Computed values

formula & symmetry & case & functional & result & observed \\
\hline
strontium indium oxide & Pnma & - & HSE06 & calculated bandgap energy 3.5 eV & band gap = 3.6 eV (tunnel structure) \\
Fe2Co9Ru & P-3m1 & - & r²SCAN & crystal density 9.06 g/cc; E$_{compound}$ − E$_{competing}$ phases 106 meV/atom; cohesion energy 4.81 eV atom⁻¹; N(E$_{F}$) 0.63 per eV per atom & - \\
Ni$_{3}$CuGa$_{6}$ intermetallic & P3m1 & - & r²SCAN & net spin moment 0.0 Bohr magnetons per atom & - \\
Ni2AlSi & P4/mmm & (102) surface, no spin & r²SCAN & surface energy per unit area 1.3 J/m² & - \\
GaSiTe & R$\bar{3}$m & - & r²SCAN & ε$_{∞}$ (r2SCAN) 9.37 & - \\
YCuSe2 & P3m1 & - & DD-r2SCANH with spin-orbit coupling & calculated bandgap energy 2.0 eV & - \\
zirconium oxide (Zr$_{27}$O$_{11}$) & P321 & - & r²SCAN & modulus of rigidity (G) 63 GPa; elastic modulus 165 GPa & - \\
CaScHf$_{2}$ON$_{3}$ & P4/nmm & - & r²SCAN & crystal density 8.69 g/cc; E$_{compound}$ − E$_{competing}$ phases 50 meV/atom; cohesion energy 6.79 eV atom⁻¹; N(E$_{F}$) 0.17 per eV per atom & - \\